DFT results

| Compound | Symmetry | System | experimental value | Method | Remark | Result |
|---|---|---|---|---|---|---|
| tetragonal Cd2SeTe | #115 | - | - | PBEsol on HSE06 bands + spin-orbit coupling | - | direction-averaged μe at 300 K 966.9 cm²/(V s); μn (⊥ c, T = 300 K) 957.0 cm²/(V s); electron mobility μe in the c direction at 300 K 986.7 cm²/(V s); directionally averaged hole mobility at 300 K 81.19 cm²/(V s); μh (⊥ c, 300 K) 92.77 cm²/(V s); hole mobility along the c axis at 300 K 58.05 cm²/(V s) |
| tetragonal B2NP | #122 | - | - | PBEsol on HSE06 bands + spin-orbit coupling | - | direction-averaged μe at 300 K 684.1 cm²/(V s); μn (⊥ c, T = 300 K) 794.1 cm²/(V s); electron mobility μe in the c direction at 300 K 464.0 cm²/(V s); electron mobility at 300 K averaged over directions in the strained plane 794.1 cm²/(V s); cross-plane electron mobility (normal to the strained plane, 300 K) 464.0 cm²/(V s); directionally averaged hole mobility at 300 K 120.6 cm²/(V s) |
| rhombohedral InAsO3 | #160 | - | - | PBEsol on HSE06 bands + spin-orbit coupling | - | direction-averaged μe at 300 K 59.31 cm²/(V s); μn (⊥ c, T = 300 K) 59.91 cm²/(V s); electron mobility μe in the c direction at 300 K 58.09 cm²/(V s) |
| Sc3GaN4 | I4/mmm | at 10 GPa | - | PBEsol on HSE06 bands + spin-orbit coupling | - | direction-averaged μe at 300 K 431.1 cm²/(V s); μn (⊥ c, T = 300 K) 582.2 cm²/(V s); electron mobility μe in the c direction at 300 K 128.8 cm²/(V s); directionally averaged hole mobility at 300 K 214.6 cm²/(V s); μh (⊥ c, 300 K) 236.5 cm²/(V s); hole mobility along the c axis at 300 K 170.9 cm²/(V s) |
| hexagonal MoN2 | #187 | +2.25% biaxial strain parallel to (0001) | - | PBEsol on HSE06 bands + spin-orbit coupling | - | direction-averaged μe at 300 K 899.2 cm²/(V s); electron mobility at 300 K averaged over directions in the strained plane 1083 cm²/(V s); cross-plane electron mobility (normal to the strained plane, 300 K) 531.8 cm²/(V s); directionally averaged hole mobility at 300 K 2263 cm²/(V s); ⟨μh⟩ in the strained plane (300 K) 1567 cm²/(V s); hole mobility perpendicular to the strained plane at 300 K 3655 cm²/(V s) |
| trigonal CaGaGeH | #156 | - | - | PBEsol on HSE06 bands + spin-orbit coupling | - | direction-averaged μe at 300 K 197.0 cm²/(V s); μn (⊥ c, T = 300 K) 267.5 cm²/(V s); electron mobility μe in the c direction at 300 K 56.06 cm²/(V s); directionally averaged hole mobility at 300 K 454.8 cm²/(V s); μh (⊥ c, 300 K) 591.7 cm²/(V s); hole mobility along the c axis at 300 K 180.9 cm²/(V s) |
| rhombohedral CaPdH2 | #166 | - | - | PBEsol on HSE06 bands + spin-orbit coupling | doubtful | direction-averaged μe at 300 K 185.6 cm²/(V s); μn (⊥ c, T = 300 K) 252.7 cm²/(V s); electron mobility μe in the c direction at 300 K 51.44 cm²/(V s) |
| orthorhombic Ga2Al2N3P | #35 | - | - | PBEsol on HSE06 bands + spin-orbit coupling | - | direction-averaged μe at 300 K 875.5 cm²/(V s); electron mobility at 300 K averaged over directions in the strained plane 908.4 cm²/(V s); cross-plane electron mobility (normal to the strained plane, 300 K) 809.5 cm²/(V s); directionally averaged hole mobility at 300 K 116.4 cm²/(V s); ⟨μh⟩ in the strained plane (300 K) 132.2 cm²/(V s); hole mobility perpendicular to the strained plane at 300 K 84.77 cm²/(V s) |
| α-SnS | #62 | - | electron mobility = 13 cm²/(V s) (orthorhombic), hole mobility = 90 cm²/(V s) (orthorhombic, distorted NaCl, 300 K) | PBEsol on HSE06 bands + spin-orbit coupling | - | direction-averaged μe at 300 K 207.1 cm²/(V s); electron mobility at 300 K averaged over directions in the strained plane 182.2 cm²/(V s); cross-plane electron mobility (normal to the strained plane, 300 K) 257.1 cm²/(V s); directionally averaged hole mobility at 300 K 36.16 cm²/(V s); ⟨μh⟩ in the strained plane (300 K) 28.37 cm²/(V s); hole mobility perpendicular to the strained plane at 300 K 51.74 cm²/(V s) |
| trigonal RbYTe2 | #164 | - | - | PBEsol on HSE06 bands + spin-orbit coupling | - | direction-averaged μe at 300 K 23.86 cm²/(V s); μn (⊥ c, T = 300 K) 30.08 cm²/(V s); electron mobility μe in the c direction at 300 K 11.40 cm²/(V s); directionally averaged hole mobility at 300 K 54.84 cm²/(V s); μh (⊥ c, 300 K) 74.59 cm²/(V s); hole mobility along the c axis at 300 K 15.34 cm²/(V s) |
| B2CTe | I-42d | - | - | PBEsol on HSE06 bands + spin-orbit coupling | - | direction-averaged μe at 300 K 739.0 cm²/(V s); μn (⊥ c, T = 300 K) 1033 cm²/(V s); electron mobility μe in the c direction at 300 K 150.1 cm²/(V s); directionally averaged hole mobility at 300 K 606.8 cm²/(V s); μh (⊥ c, 300 K) 618.3 cm²/(V s); hole mobility along the c axis at 300 K 583.8 cm²/(V s) |
| hexagonal SiGe | #187 | -0.5% biaxial strain parallel to (0001) | - | PBEsol on HSE06 bands + spin-orbit coupling | doubtful | direction-averaged μe at 300 K 290.8 cm²/(V s); electron mobility at 300 K averaged over directions in the strained plane 307.8 cm²/(V s); cross-plane electron mobility (normal to the strained plane, 300 K) 256.8 cm²/(V s); directionally averaged hole mobility at 300 K 5119 cm²/(V s); ⟨μh⟩ in the strained plane (300 K) 6586 cm²/(V s) |